Simulation summary

With ωB97M-V/SMD//B3LYP-D4 with no outer waters, we obtain for aqueous-phase [VO(NO3)(H2O)4]+ (distorted octahedral, doublet, ligand bound by 1 O; ligand, in any protonation state: nitrate) an intrinsic atomic orbital (IAO) charge of the V atom of 1.44 e, an IAO-derived net charge of bound NO3 of -0.68 e, an IAO charge on the oxo ligand of -0.45 e, a mean net charge per inner-sphere water molecule in the intrinsic atomic orbital basis of 0.17 e, a net atomic charge of the most positive H from IAO population analysis of 0.451 e and an atomic spin population of vanadium of 1.16.